Computed values

At the r²SCAN+U+rVV10 level, Ni2SnO4 [Fd-3m] shows a magnetization M of 0.00 μ_B/atom.
At the r²SCAN+rVV10 level, TeSe5 [C2, monoclinic] shows a magnetization M of 0.00 μ_B/atom.
According to r²SCAN, SnCu2P [R-3m, rhombohedral] has a magnetization M of 0.00 μ_B/atom.
At the r²SCAN+D4 level, CuBiTe2 [Pnma, orthorhombic] shows a magnetization M of 0.00 μ_B/atom.
According to r²SCAN, Al6Fe2Zr3Sc [R3m, rhombohedral] has a magnetization M of 0.23 μ_B/atom.
According to r²SCAN+rVV10, Ga4SbAs3 [I-42m] has a magnetization M of 0.00 μ_B/atom.
At the B3LYP level, GaCd7Si7BAs12P4 [P1, triclinic] shows a magnetization M of 0.00 μ_B/atom.
At the r²SCAN+rVV10 level, SrEr2Te4 [Pnma] (remark: 4f moments left out) shows a magnetization M of 0.00 μ_B/atom.
At the r²SCAN+rVV10 level, KSiTe [Fm-3, cubic] shows a magnetization M of 0.00 μ_B/atom.
At the r²SCAN level, TiAl2N4H2 [R-3m, rhombohedral] shows a magnetization M of 0.00 μ_B/atom.
According to r²SCAN, Pd2MgSb [I4/mmm, tetragonal] has a magnetization M of 0.00 μ_B/atom.
At the r²SCAN level, α-Zr5Si4 shows a magnetization M of 0.00 μ_B/atom.
According to r²SCAN, Hf2BSb [P63/mmc, hexagonal] has a magnetization M of 0.00 μ_B/atom.
According to r²SCAN, BaSiN2 [R3, rhombohedral] has a magnetization M of 0.00 μ_B/atom.
According to r²SCAN+rVV10, RhLa5Te4 [R-3m, rhombohedral] has a magnetization M of 0.00 μ_B/atom.
At the GGA-PBEsol level, Zr7C6 [R-3, rhombohedral] shows a magnetization M of 0.00 μ_B/atom.
At the r²SCAN level, AlZn2CuZr2 [C2/m, monoclinic] shows a magnetization M of 0.36 μ_B/atom.
According to r²SCAN, Na22Sb7S31 [P2, monoclinic] (remark: the magnetic order is undecided) has a magnetization M of 0.00 μ_B/atom.
At the r²SCAN+rVV10 level, cadmium indium telluride (CdIn2Te4) [I-42m, tetragonal] shows a magnetization M of 0.00 μ_B/atom.
According to r²SCAN, WTaInTlO6 [Imma, orthorhombic] (remark: the magnetic order is undecided) has a magnetization M of 0.05 μ_B/atom.
According to r²SCAN, PtNi9 [I4/mmm, tetragonal] has a magnetization M of 0.72 μ_B/atom.
At the HSE06 level, PaSc7Bi7AcSr16O48 [P1, triclinic] shows a magnetization M of 0.00 μ_B/atom.
According to r²SCAN+rVV10, BaAg2GeS4 [Ama2] has a magnetization M of 0.00 μ_B/atom.
At the r²SCAN level, Hf3Ca2Ge4 [Pnma, orthorhombic] shows a magnetization M of 0.00 μ_B/atom.